First-principles data

[DFT-r2SCAN] melilite-type Ba₂CoGe₂O₇, neutral vacancy on the O sublattice (V_O) (next to 1 Co and 1 Ge), 24-atom cell: mean outward shift of the defect site's first shell of neighbours = -0.197 Å, largest shift of a host atom = 0.346 Å
[DFT-r2SCAN] MgLaRu2Ge2 (space group P4mm), neutral Ge-on-Ru antisite, 24-atom cell: mean outward shift of the defect site's first shell of neighbours = 0.096 Å, largest shift of a host atom = 0.174 Å
[DFT-r2SCAN] Sr2ZnIn2 (space group C2/m), neutral Sr vacancy (8-fold site), 30-atom cell: mean outward shift of the defect site's first shell of neighbours = -0.030 Å, largest shift of a host atom = 0.277 Å
[DFT-r2SCAN] Ba2Pt6GaAs (space group R-3m), neutral Pt vacancy, 30-atom cell: mean outward shift of the defect site's first shell of neighbours = 0.114 Å, largest shift of a host atom = 0.308 Å
[DFT-r2SCAN] hafnium niobium tungsten carbide HfNb₃WC₅ (space group R3m, rhombohedral), neutral antisite Hf on the Nb sublattice (Hf_Nb) (site 1 of 3), 40-atom cell: mean outward shift of the defect site's first shell of neighbours = 0.027 Å, largest shift of a host atom = 0.164 Å
[DFT-HSE06] sodium strontium tin chloride Na₂SrSnCl₆ (space group R3, rhombohedral), neutral vacancy on the Cl sublattice (V_Cl) (site 1 of 2), 30-atom cell: mean outward shift of the defect site's first shell of neighbours = 0.037 Å, largest shift of a host atom = 0.416 Å
[DFT-r2SCAN] MgMn₂P₂O₈F₂ (space group P1̄, triclinic), neutral vacancy on the Mn sublattice (V_Mn) (site 2 of 2), 30-atom cell: mean outward shift of the defect site's first shell of neighbours = 0.149 Å, largest shift of a host atom = 0.391 Å
[DFT-r2SCAN] Ta₅Ru₆Pt intermetallic (space group C2/m, monoclinic), neutral vacancy on the Ta sublattice (V_Ta) (site 2 of 3), 24-atom cell: mean outward shift of the defect site's first shell of neighbours = 0.021 Å, largest shift of a host atom = 0.085 Å
[DFT-r2SCAN] cobalt nickel phosphide Co₃NiP₄ (space group Pm, monoclinic), neutral vacancy on the Ni sublattice (V_Ni), 32-atom cell: mean outward shift of the defect site's first shell of neighbours = -0.064 Å, largest shift of a host atom = 0.200 Å
[DFT-r2SCAN] yttrium nickel arsenide YNi₄As₂ (space group P4₂/mnm, tetragonal), neutral vacancy on the As sublattice (V_As), 28-atom cell: mean outward shift of the defect site's first shell of neighbours = -0.008 Å, largest shift of a host atom = 0.402 Å
[DFT-r2SCAN] aluminum hafnium zirconium carbide Al₄HfZr₂C₆ (space group R3m, rhombohedral), neutral vacancy on the C sublattice (V_C) (site 1 of 6), 52-atom cell: mean outward shift of the defect site's first shell of neighbours = 0.123 Å, largest shift of a host atom = 0.408 Å
[DFT-r2SCAN] MgTiFe₄ intermetallic (space group F4̄3m, cubic), neutral vacancy on the Fe sublattice (V_Fe), 24-atom cell (remark: doubtful): mean outward shift of the defect site's first shell of neighbours = -0.046 Å, largest shift of a host atom = 0.077 Å